| compound | system | method | remark | result |
|---|---|---|---|---|
| H interstitial near the SiO2/4H-SiC(11-20) interface | 4.3 Å into the amorphous SiO2 from interface 1, bonded to 1 O at charge +1, bonded to 1 Si at charge -1, Fermi level at the VBM of 4H-SiC, against H2 molecules | HSE06 | one site in one model; not converged with the cell's size; not checked against measurements | formation energy of the +1 charge state -0.91 eV |
| Ir(C2H4)2Cp adsorbed on Ir(211) precovered with 4.4 CO per nm² | simulation cell of 1.82 nm² in the surface plane | rev-vdW-DF2 | this method missed its lab check on clean surfaces | formation energy (against Ir(C2H4)2Cp(g)) -3.57 eV; adsorption energy difference from the bare surface (positive if weaker) 1.35 eV |
| molecule of O2 occupying an interstice in an amorphous oxide of Ga and Zn in the atomic ratio 1:2 | adjacent to a void, where the 0 charge state is a spin-triplet O2 molecule with one O coordinated to no cation and the other to Zn at 2.49 Å, Fermi energy at the conduction band edge, with respect to gaseous O2 | HISS | a learned potential made the glass; not checked against measurements, and a related check on crystals missed; without dispersion; one site in one model | energy required to form the defect in charge state 0 0.41 eV; energy required to form the defect in charge state -1 -0.64 eV; energy required to form the defect in charge state -2 -1.58 eV |
| CH2OH adsorbed on Mo(110) precovered with 1.1 PhMe per nm² | 1.75 nm² cell | rev-vdW-DF2 | this method missed its lab check on clean surfaces | E_form (ref. CH4(g), H2O(g), H2(g)) 0.72 eV |
| H adsorbed as a single atom on CoAl(110) with Al/Co termination and 3.3 PF3 units per nm² preadsorbed | simulation cell of 0.91 nm² in the surface plane | optB88-vdW//rev-vdW-DF2 | the same calculation in rev-vdW-DF2 missed its lab check on clean surfaces | E_f [reference species: H2(g)] -0.69 eV; adsorption energy difference from the bare surface (positive if weaker) -0.01 eV |
| chlorine substituting for oxygen in amorphous indium gallium zinc oxide (In:Ga:Zn = 2:1:2) | Fermi level at Ec, reference states 1/2 Cl2 and 1/2 O2, first shell of the O site before defect formation: Zn 1.88 Å, Ga 2.07 Å, In 2.16 Å, In 2.34 Å | HSE06 | a learned potential made the glass; not checked against measurements; one site in one model; includes a lasting rearrangement of the glass | energy required to form the defect in charge state +1 1.86 eV |
| O vacancy near an interface of the ZrO2/SiO2/Si(001) stack | 0.1 Å into the amorphous SiO2 from interface 3, the second interface of SiO2 with ZrO2, at a site bonded to 3 Zr, Fermi level at the VBM of Si, against O2 molecules | HISS | one site in one model; not checked against measurements | formation energy of the +1 charge state 5.48 eV; formation energy of the 0 charge state 6.09 eV |
| Me-amd adsorbed on Al/Cu-terminated θ-CuAl2(101) | Me-amd: N,N'-dimethylacetamidinate | rev-vdW-DF2 | this method missed its lab check | E_form (ref. CH4(g), NH3(g), H2(g)) 2.85 eV |
| interstitial O near the a-Al2O3/a-InGa3Zn2O8 interface | 1.9 Å into the amorphous InGa3Zn2O8 from interface 1, bonded to 2 Ga + 1 Zn at charge +1, bonded to 1 Ga + 1 In + 1 Zn at charge -2, Fermi level at the VBM of amorphous InGa3Zn2O8, against O2 molecules | HISS | one site in one model; the defect moves or rebonds away from this site; not checked against measurements | formation energy of the +1 charge state -1.19 eV; formation energy of the 0 charge state 0.95 eV |
| AlHCl on Al-terminated ZrAl3(110) with the ZrAl₃-type (D0₂₃) structure | - | optB88-vdW//rev-vdW-DF2 | the same calculation in rev-vdW-DF2 missed its lab check | formation energy referenced to solid aluminum and HCl gas -1.99 eV |
| V_Ge near the SiO2/Si0.75Ge0.25(110) interface with Si0.75Ge0.25 coherently strained to Si | 2.8 Å into the Si0.75Ge0.25 from interface 1, at a site bonded to 4 Si, Fermi level at the VBM of Si0.75Ge0.25, against Ge | HSE06 | one site in one model; the defect moves or rebonds away from this site; its rebonding leaves an atom further out short of a bond; not converged with the cell's size; not checked against measurements | formation energy of the -3 charge state 5.95 eV |
| O adatom on Si-terminated TaSi2(10-12) at an O precoverage of 11.8 nm⁻² | simulation cell of 1.53 nm² in the surface plane | RPBE//rev-vdW-DF2 | the same calculation in rev-vdW-DF2 missed its lab check on clean surfaces; the surface itself rearranges; the layer rearranges into a lower form than its reference; the layer has a lower arrangement that the search missed | formation energy referenced to gas-phase H2O and H2 -1.54 eV; adsorption energy difference from the bare surface (positive if weaker) -0.52 eV |
| surface-bound CH3CH(CH3)NH on aluminum-terminated Ni2Al3(10-11) | - | optB88-vdW//rev-vdW-DF2 | the same calculation in rev-vdW-DF2 missed its lab check | E_form (ref. CH4(g), NH3(g), H2(g)) 0.12 eV |
| interstitial nitrogen near the Si4O5N2/Si(001) heterointerface | EF at the VBM of Si, vs. N2 molecules, 1.5 Å into the Si from interface 2, bonded to 3 Si (charge +1) and 2 Si (charge -1) | HSE06 | one site in one model; includes a wider rearrangement of the stack; the defect moves or rebonds away from this site; not checked against measurements | formation energy of the +1 charge state -0.59 eV |
| COOH on CO/Ru(0001) at a precoverage of 5.9 CO/nm² | simulation cell of 1.02 nm² in the surface plane | r2SCAN+rVV10//rev-vdW-DF2 | the same calculation in rev-vdW-DF2 missed its lab check on clean surfaces | E_form (ref. H2O(g), CH4(g), H2(g)) 1.06 eV; adsorption energy difference from the bare surface (positive if weaker) -0.05 eV |
| adsorbed CHC(CH)N on Co/Si-terminated CoSi2(110) | - | rev-vdW-DF2 | this method missed its lab check | E_form (ref. CH4(g), NH3(g), H2(g)) 3.07 eV |
| EtCp adsorbed on Al-terminated NiAl(100) | - | optB88-vdW//rev-vdW-DF2 | the same calculation in rev-vdW-DF2 missed its lab check | formation energy referenced to gas-phase CH4 and H2 4.58 eV |
| interstitial O near the interface of amorphous Hf0.5Zr0.5O2 on amorphous SiO2 | 1.2 Å into the amorphous Hf0.5Zr0.5O2 from interface 1, bonded to 3 Zr at charge +1, bonded to 3 Zr at charge -2, Fermi level at the VBM of amorphous Hf0.5Zr0.5O2, against O2 molecules | r2SCAN | one site in one model; includes a wider rearrangement of the stack; the defect moves or rebonds away from this site; not checked against measurements | formation energy of the -1 charge state 1.78 eV; formation energy of the -2 charge state 2.45 eV |
| an O vacancy in amorphous In-Ga-Mg oxide (In:Ga:Mg = 1:1:1) | mean over sites, Fermi level at the conduction band minimum, against ½O2 | r2SCAN | a learned potential made the glass; not checked against measurements | energy required to form the defect in charge state +2 4.14 eV |
| SiH2Cl on IrSi(011) (axes b < a < c), Si termination, precovered with 19.1 Ir per nm² | simulation cell of 1.57 nm² in the surface plane | optB88-vdW//rev-vdW-DF2 | the same calculation in rev-vdW-DF2 missed its lab check on clean surfaces; an adsorbed state may be short-lived | E_form (ref. SiH4(g), HCl(g), H2(g)) -2.67 eV; adsorption energy difference from the bare surface (positive if weaker) -0.35 eV |
| substitutional nitrogen impurity (N_O) in an amorphous oxide of Ga and Zn in the atomic ratio 2:1 | averaged over sites, EF = CBM, ½N2 and ½O2 references | r2SCAN | a learned potential made the glass; not checked against measurements, and a related check on crystals missed | energy required to form the defect in charge state +1 5.86 eV; energy required to form the defect in charge state -1 3.49 eV |
| vacant O site near the boundary between HfO2 and GaAs(110) | 4.2 Å into the amorphous HfO2 from interface 1, the upper (110) face of GaAs against HfO2, at a site bonded to 4 Hf, Fermi level at the VBM of GaAs, against O2 molecules | r2SCAN | one site in one model; a lower electronic state wasn't relaxed; not checked against measurements | formation energy of the -2 charge state 9.14 eV |
| substitutional Zn on the Si site near the a-SiO2/a-InGaZnO4 interface, model 2 | 1.6 Å into the amorphous SiO2 from interface 2, at a site bonded to 4 O, Fermi level at the VBM of amorphous InGaZnO4, against hcp Zn and Si | HSE06 | one site in one model; includes a wider rearrangement of the stack; not converged with the cell's size; a hybrid's energy for a metal is a doubtful reference; not checked against measurements | formation energy of the +2 charge state 5.28 eV; formation energy of the +1 charge state 5.85 eV; formation energy of the 0 charge state 7.28 eV; formation energy of the -2 charge state 9.92 eV |
| substitutional fluorine impurity (F_O) in an amorphous oxide of Ga and Zn in the atomic ratio 1:1 | avg. of 4 sites, 1 Ga + 2 Zn around the defect anion, EF = E_CBM, vs. ½F2 and ½O2 | HSE06 | a learned potential made the glass; not checked against measurements | energy required to form the defect in charge state +1 -0.40 eV |